First-principles data

formula & symmetry & system & method & remark & result \\
\hline
IGZO (ZnInGaO4) & #160 & Ta(Ga), modeled as ordered, net charge +2 per defect, ignoring phonon scattering by free carriers, mean over all directions & r2SCAN + T-matrix and Boltzmann transport & this method missed its lab check on dopants that give free carriers; the defect's scattering is probably a little low; the real, disordered material conducts heat much less well & lattice heat conductivity for 1 × 10¹⁷ defects per cubic centimetre at 300 K 24.8 W/m·K; lattice thermal conductivity at 300 K for a defect concentration of 1 × 10¹⁸ cm⁻³ 24.7 W/m·K; lattice heat conductivity for 1 × 10¹⁹ defects per cubic centimeter at 300 K 24.1 W/m·K; κ_L at 300 K with 1 × 10²⁰ defects/cm³ 19.9 W/m·K; phononic thermal conductivity at 300 K with 1 × 10²¹ defects per cubic centimetre 11.0 W/m·K \\
cubic boron monoarsenide & - & Mo(B), [defect] = 1×10²⁰ cm⁻³, q = -1, ignoring scattering from mobile carriers & HSE06 (partly with r2SCAN force constants) + T-matrix and Boltzmann transport & the same calculation in r2SCAN missed its lab check on dopants that give free carriers; from a small supercell, whose images affect the defect strongly & k_L (T = 300 K, boundary scattering length 20 nm) 17.6 W/m·K; k_L (T = 300 K, boundary scattering length 100 nm) 42.9 W/m·K; k_L (T = 300 K, boundary scattering length 1000 nm) 76.6 W/m·K \\
corundum-type gallium sesquioxide & - & N(O), q = -1, defect density 1×10²⁰ cm⁻³, without phonon-carrier scattering, orientational average & PBEsol (partly with r2SCAN force constants) + T-matrix and Boltzmann transport & the same calculation in r2SCAN missed its lab check on dopants that give free carriers; the defect's scattering is probably a little low & k_L (T = 300 K, boundary scattering length 20 nm) 5.60 W/m·K; k_L (T = 300 K, boundary scattering length 100 nm) 8.63 W/m·K; k_L (T = 300 K, boundary scattering length 1000 nm) 12.6 W/m·K \\
diamond-cubic Ge & Fd-3m & Si on Ge's site, neutral, 1e20 defects/cm³ & PBEsol (partly with r2SCAN force constants) + T-matrix and Boltzmann transport & the same calculation in r2SCAN missed its lab check; the host's gap nearly or wholly closes in this functional & lattice thermal conductivity at 300 K with defect scattering from the mass difference only 45.9 W/m·K; lattice thermal conductivity at 300 K with defect scattering from force-constant changes only 49.3 W/m·K \\